DFT results

Q: What does r²SCAN give for chalcopyrite CuBSe2?
A: The EFG tensor eigenvalue Vzz for Cu is 2.82 ×10²¹ V/m², the ηQ(Cu) is 0.00, the unsigned quadrupole coupling constant (QCC) of Cu is 15.0 MHz, the highest Cu NQR frequency is 7.49 MHz, the EFG tensor eigenvalue Vzz for B is 0.04 ×10²¹ V/m² and the ηQ(B) is 0.00.

Task: estimate the r²SCAN result for Li3TaO4 (I4/mmm).
Answer: EFG tensor eigenvalue Vzz for Ta -62.2 ×10²¹ V/m², ηQ(Ta) 0.00, unsigned quadrupole coupling constant (QCC) of Ta 4768 MHz and highest Ta NQR frequency 1022 MHz

Q: What does r²SCAN give for Hf8Sb2As (C2/m)?
A: The 5d-projected electron count per Hf site in the occupied bands is 3.1, the EF-referenced center of mass of the occupied Hf 5d partial DOS is -1.76 eV, the 5s-projected electron count per Sb site in the occupied bands is 1.4, the EF-referenced center of mass of the occupied Sb 5s partial DOS is -10.46 eV, the 5p-projected electron count per Sb site in the occupied bands is 3.6 and the EF-referenced center of mass of the occupied Sb 5p partial DOS is -3.79 eV.

Q: What does r²SCAN give for Al4Ga3Ca (P4/mmm)?
A: The width of the energy range where the principal components of Re ε differ in sign is 0.02 eV and the average interband ε₂ between 800 and 2500 nm is 30.